Calculated properties

Calculations on the V_Mo–F complex in dimolybdenum carbide (Mo2C) (space group Pbcn) (F coordinated by 3 Mo and 1 C, vacancy formation energy included, F referenced to F2 gas and removed Mo to elemental Mo) with PBEsol on rescaled r2SCAN geometries (remark: not checked against measurements) yield a solution energy E_sol excluding zero-point energy of 1.29 eV and a solution energy E_sol with r²SCAN ZPE of 1.32 eV.
Calculations on the reaction SiHCl3* → SiHCl2* + Cl* on Si-terminated NbSi2(10-12) precovered with 3.9 N(CH3)2 per nm² (1.53 nm² cell) with rev-vdW-DF2 (remark: not checked against measurements; the surface itself rearranges; the layer rearranges into a higher form than its reference, and a lower one may exist) yield a ΔE_rxn (species adsorbed separately) of -0.25 eV.
With G₀W₀@r2SCAN + r2SCAN relaxation energies, we obtain for an Au_Ba center in rhombohedral barium titanate (space group R3m) (remark: spin-orbit coupling matters here, and is left out; less sure for a partly filled d or f shell; the carriers may be the host's own; a charge may not be stable; the host's gap is unsure; a doubtful quasiparticle; not converged with the cell's size; not checked against measurements) an E(+2/+3) - E_VBM of 0.00 eV.
With ωB97X-D3(BJ), we obtain for the ligand redistribution Al(CH3)2Cl(g) + BCl3(g) → Al(CH3)Cl2(g) + BCl2CH3(g) an entropy change from separated reactants to the transition state on the singlet potential energy surface at 298 K and 1 bar of -180.5 J/(mol K) and a ZPVE term in the enthalpy barrier for the singlet channel with respect to infinitely separated reactants of 4.7 kJ/mol.
With rev-vdW-DF2, we obtain for the band of the Si-O stretch of OH bonded to Si (mixed with the motion of the slab's own bonds; the higher in wavenumber of 2 such; 2 modes per cell) at the reacting site after the step O-H* + SiMe3(NC4H8) → O-SiMe2(NC4H8)* + CH4 on SiO2(101) (α-cristobalite, 4.9 single silanols/nm²) (1.6 nm² per periodic cell) (remark: not checked against measurements; the product may have lower forms) an infrared intensity I_⊥ (per cell, field perpendicular to the surface plane) of 27 km/mol.
With DFT-r2SCAN, we obtain for a Fe_Pb center in PZT 50/50 (Pb2ZrTiO6) (space group R3m) (site 3a, first coordination shell 9 × O, average site–O distance 2.77 Å) (remark: a lower state may be missing) an unpaired electron count at charge +3 of 3, an unpaired electron count at charge +2 of 4, an unpaired electron count at charge +1 of 3, an unpaired electron count at charge 0 of 4, an unpaired electron count at charge -1 of 3 and an unpaired electron count at charge -2 of 2.
With HSE06 ΔSCF, we obtain for a Si atom (bonded to 3 N at 1.72 to 1.82 Å; 1.7 Å from the defect's centre; 0.8 Å into the amorphous Si3N4 from the interface at the N face (000-1) of Al0.25Ga0.75N) at an N vacancy (charge +1; 0.8 Å into the Al0.25Ga0.75N from the interface at the N face (000-1) of Al0.25Ga0.75N) in a stack of Si3N4/Al0.25Ga0.75N (polar faces) (remark: atoms' shifts narrowly missed their lab check; one small model of the interface; the frozen core made Si's shifts 12% too large in test molecules) a Si 2p binding energy shift with respect to the same atom without the defect of 0.13 eV.
Calculations on a C atom (bonded to N and 2 C; one of 2 alike) of intact adsorbed benzotriazole on uncovered, distorted (100) face of TaN in its cubic phase (at a coverage of 0.65/nm²) with r2SCAN+rVV10 (remark: the thin slab distorts; the surface is metastable, as it has a lower form) yield an internuclear distance of the carbon-nitrogen bond of 1.37 angstrom, a d_C-C of 1.40 angstrom and a vertical offset Δz from the highest non-H atom of the pre-adsorption surface of 2.1 angstrom.